Computed values

We ran r2SCAN+rVV10 on PbGd4Se3 [I4/mmm] and found that its largest site-resolved magnetic moment is 7.07 μB, its μ_0M_s is 0.00 T, its abs((N_↑ − N_↓)/(N_↑ + N_↓)) at EF is 0.00 % and its magnetic energy difference ΔE = E_other − EFM (lowest-energy other order) is -31 meV per magnetic atom.